The reaction [C3H4F3S]* + Hf(NMe2)4 → NMe2* + [C3H4F3S]Hf(NMe2)3 (Hf(NMe2)4 = tetrakis(dimethylamido)hafnium) at a full inhibitor layer of CF3C2H4SH (bound by CF3C2H4SH + OH* → C3H4SF3* + H2O; 3.3 per nm²) on a-HfO2 with a surface OH coverage of 6.7 per nm² (supercell area 1.19 nm², p_gas = 10 Pa) was studied in transition-state theory on HSE06-D3(BJ)//r2SCAN+rVV10 (remark: not checked against measurements; from a constrained structure, not a true saddle; one patch of a glass that a learned potential made; with estimated vibrations), where its log10 of the site-normalized net reaction rate in s⁻¹ at 150 °C, with competing channels neglected equals -22.8, its log10 of the site-normalized net reaction rate in s⁻¹ at 250 °C, with competing channels neglected equals -20.0 and its log10 of the site-normalized net reaction rate in s⁻¹ at 350 °C, with competing channels neglected equals -18.0.
The reaction CCTBA → Co2(CO)5(C6H10)* + CO (CCTBA = dicobalt hexacarbonyl tert-butylacetylene) at a full inhibitor layer of (dimethylamino)trimethylsilane (bound by SiMe3(NMe2) + H* → SiC3H9* + C2H7N; 0.7 per nm²) on methylated amorphous SiO2 with 2.8 Si-CH3/nm² and 1.4 OH/nm² (model of SiOCH) (supercell area 1.45 nm², p_gas = 10 Pa) was studied in transition-state theory on rev-vdW-DF2//r2SCAN+rVV10 (remark: not checked against measurements; its electronic state is in doubt; one patch of a glass that a learned potential made; the slab may have a lower form; with estimated vibrations), where its log10 of the site-normalized net reaction rate in s⁻¹ at 150 °C, with competing channels neglected equals -24.8, its log10 of the site-normalized net reaction rate in s⁻¹ at 250 °C, with competing channels neglected equals -20.8 and its log10 of the site-normalized net reaction rate in s⁻¹ at 350 °C, with competing channels neglected equals -18.0.